Computed values

We ran r2SCAN meta-GGA on the (311) surface of rock-salt InAs in Fm-3m and found that its work function is 4.75 eV. In the lab, InAs (phase not stated) shows a work function of 4.5 eV (2e+17 carriers per cm³, 4 K, electron field emission).
When the (411) surface plane of NbTi₄Ge₃ in I4/mcm, No. 140 is calculated with r2SCAN meta-GGA, the work function is 3.94 eV.
We ran r2SCAN+rVV10 on the (010) surface of Pd5ZnAl2 in Pbam and found that its work function is 4.40 eV.
When the (001) surface of Sc6Zr2O in C2/m is calculated with r2SCAN meta-GGA, the work function is 3.44 eV.
We ran r2SCAN meta-GGA on the (011̄1) surface plane of In₂Ag₃ in P3̄m1, No. 164 and found that its work function is 4.01 eV.
When the (101̄2) surface plane of AlV₄C₃ MAX phase is calculated with r2SCAN meta-GGA, the work function is 3.80 eV.
When the (112) surface plane of ZnNi₄Y₂Si₃ in P4̄m2, No. 115 (non-spin-polarized) is calculated with r2SCAN meta-GGA, the work function is 4.06 eV.
We ran r2SCAN+rVV10 on the (101) surface plane of SnHf₂ in Pnma, No. 62 and found that its work function is 4.24 eV.
When the (101) surface plane of Fe₅B₂ in Cmmm, No. 65 is calculated with r2SCAN+rVV10, the work function is 5.05 eV.
We ran r2SCAN meta-GGA on the (01-3) surface of Hg4In3 in P-1 and found that its work function is 3.91 eV.
When the (201) surface plane of SnLa₄Te₃ in Cmmm, No. 65 is calculated with r2SCAN meta-GGA, the work function is 2.95 eV.
We ran r2SCAN meta-GGA on the (101̄0) surface plane of Tb₂CTe in P6₃/mmc, No. 194 and found that its work function is 3.94 eV.
When the (0001) surface plane of Cd₄RbAs₃ in R3̄m, No. 166 is calculated with r2SCAN+rVV10, the work function is 1.27 eV.
We ran DFT (PBEsol) on the (101) surface plane of NiNdSiN in P4/nmm, No. 129 (non-spin-polarized) and found that its work function is 2.63 eV.
We ran r2SCAN meta-GGA on the (001) surface plane of Ti₅Sr₅O₁₃ in P1̄, No. 2 and found that its work function is 3.11 eV.
When the (0001) surface plane of Bi₃S₄ in R3̄m, No. 166 is calculated with r2SCAN+rVV10, the work function is 4.84 eV.
We ran r2SCAN meta-GGA on the (110) surface plane of PtTi₂ in I4/mmm, No. 139 and found that its work function is 4.10 eV.
We ran r2SCAN meta-GGA on the (101) surface plane of CuSrLi in Pnma, No. 62 and found that its work function is 2.63 eV.
When the (112̄0) surface plane of Co₃MnGe₂ in P3̄m1, No. 164 is calculated with r2SCAN meta-GGA, the work function is 4.50 eV.
We ran r2SCAN meta-GGA on the (211) surface plane of Hg₂GdCa in Fm3̄m, No. 225 and found that its work function is 3.17 eV.
When the (411) surface plane of Ru₈Mo in I4/mmm, No. 139 is calculated with r2SCAN meta-GGA, the work function is 4.55 eV.
We ran r2SCAN meta-GGA on the (105) surface of Sc3P2S in Immm and found that its work function is 3.38 eV.
When the (110) surface plane of Sc₄C₅ in Pbam, No. 55 is calculated with r2SCAN meta-GGA, the work function is 3.87 eV.
We ran r2SCAN meta-GGA on the (101̄2) surface plane of AlZnTb in P6₃/mmc, No. 194 and found that its work function is 3.49 eV.